compound & space group & case & theory & remark & peak thermoelectric power factor per relaxation time at 300 K [×10¹⁰ W/(m K² s)] & peak thermoelectric power factor per relaxation time at 600 K [×10¹⁰ W/(m K² s)] & peak thermoelectric power factor per relaxation time at 900 K [×10¹⁰ W/(m K² s)] \\
\hline
CaSn2Se3 & Immm & electrons & r²SCAN+SOC & The undoped crystal's own electrons and holes change the coefficient by 10 μV/K or more up to 10¹⁸ per cm³ at 600 K and up to 10¹⁹ at 900 K, and the second set's often at heavier doping and lower temperature too. Those values hang on the gap, and on giving electrons and holes the same relaxation time. r2SCAN usually makes a gap too narrow. HSE06 gives these bands a gap of 0.72 eV & 14 & 40 & 68 \\